{"formula": "AuMgLaP₂", "sg": "P3m1, trigonal", "xc": "HSE06", "ε∞": 12.6, "RI": 3.55, "birefringence magnitude": 0.034, "electronic zero-frequency reflectivity R(0)": 0.315, "electronic polarizability αe [Å³ per formula unit]": 20.7}
{"formula": "Na₃SbO₄", "sg": "P2/c, monoclinic", "xc": "HSE06", "ε∞": 2.91, "RI": 1.71, "birefringence magnitude": 0.122, "electronic zero-frequency reflectivity R(0)": 0.068, "electronic polarizability αe [Å³ per formula unit]": 9.02}
{"formula": "RuLaBa₂O₆", "sg": "C2/m, monoclinic", "xc": "HSE06", "ε∞": 5.00, "RI": 2.24, "birefringence magnitude": 0.012, "electronic zero-frequency reflectivity R(0)": 0.146, "electronic polarizability αe [Å³ per formula unit]": 21.4}
{"formula": "AuNaF₄", "sg": "I4/mcm, tetragonal", "xc": "r²SCAN", "ε∞": 2.48, "ionic dielectric constant": 2.41, "RI": 1.57, "birefringence magnitude": 0.046, "electronic zero-frequency reflectivity R(0)": 0.050, "electronic polarizability αe [Å³ per formula unit]": 6.48}
{"formula": "MgHfV2O6", "sg": "P1", "xc": "r2SCAN+U and HSE06", "ε∞": 4.44, "ionic dielectric constant": 10.2, "RI": 2.11, "birefringence magnitude": 0.067, "electronic zero-frequency reflectivity R(0)": 0.127, "electronic polarizability αe [Å³ per formula unit]": 13.7}
{"formula": "Ta₃BiO₉", "sg": "P2₁/m, monoclinic", "xc": "HSE06", "ε∞": 5.10, "RI": 2.26, "birefringence magnitude": 0.137, "electronic zero-frequency reflectivity R(0)": 0.149, "electronic polarizability αe [Å³ per formula unit]": 23.1}
{"formula": "Cd₂Si₂As₃P", "sg": "C2, monoclinic", "xc": "r²SCAN", "ε∞": 10.9, "ionic dielectric constant": 2.50, "RI": 3.30, "birefringence magnitude": 0.031, "electronic zero-frequency reflectivity R(0)": 0.287, "electronic polarizability αe [Å³ per formula unit]": 34.1}
{"formula": "TiSc₃O₆", "sg": "P1̄, triclinic", "xc": "PBEsol+U", "ε∞": 4.75, "ionic dielectric constant": 10.5, "RI": 2.18, "birefringence magnitude": 0.017, "electronic zero-frequency reflectivity R(0)": 0.137, "electronic polarizability αe [Å³ per formula unit]": 15.4}